FeLiNbO₄ (Imma), +1.5% [100]/[010] shear strain; DFT (PBE); calculated E_gap: 0.00 eV
HgK₂O₂ (I4/mmm), uniaxial strain ε = -0.5% along [110]; PET-OMat-S (machine-learned potential); ΔE vs. the undeformed cell: 0.064 meV per atom; stress along the uniaxial loading direction (positive for tension): -0.183 GPa
GaGeMn (P4/nmm), ε_biax = -0.5% in the (100) plane; DFT (PBE); density of states N(E) averaged over approximately EF ± 0.2 eV: 0.586 states/eV per atom; largest single-site spin moment (m_max): 1.855 μ_B; ΔE vs. the undeformed cell: 0.311 meV per atom; half-trace of the in-plane stress tensor (compression negative): -0.643 GPa [lab value: unstrained GaGeMn (Cu2Sb type, P4/nmm): ordered moment = 1.66 μB (for Mn, M(I) site)]
Ti5Nb2C3N4 (R3m), at 16 GPa; DFT (PBE); density of states N(E) averaged over approximately EF ± 0.4 eV: 0.327 states/eV per atom
C₂Hf₂N₃Ti₃ (Imm2), ε_biax = +2% in the (001) plane; DFT (LDA); density of states N(E) averaged over approximately EF ± 0.2 eV: 0.346 states/eV per atom
Al₂C₂Cr₂NbTa (P3m1); DFT (PBEsol); density of states N(E) averaged over approximately EF ± 0.2 eV: 0.517 states/eV per atom
In₂N₅Sc₃ (I4/mmm); revPBE (remark: doubtful: it includes the strain energy of another functional's geometry); formation energy per atom: -1.00 eV atom⁻¹
Ge₃N₈Si₂Sn (Pm), ε_biax = -1.6% in the (001) plane; DFT (PBEsol) (remark: doubtful); ΔE vs. the undeformed cell: 5.938 meV per atom
Ba2LaTaO6 (Pmm2), at 2 GPa; DFT (PBEsol); average volume per atom: 17.1 A^3/atom
bismuth tellurium chloride, 2D sheet, uniaxial strain εxx = -1.6%, x ∥ shortest lattice vector; SCAN (remark: doubtful); ionization potential: 6.04 eV
K2PdC2 (P-3m1), -1.2% uniaxial strain along [0001]; PET-MAD-S 1.6 (machine-learned potential); average volume per atom: 23.5 A^3/atom
α-arsenic, uniaxial strain ε = +2.4% along [11̄00]; r²SCAN+rVV10 (remark: without LO-TO splitting); ω_max(Γ): 256 1/cm [lab value: unstrained As (R-3m): highest zone-centre phonon = 257 cm⁻¹ (A1g mode, crystalline As, Raman spectroscopy)]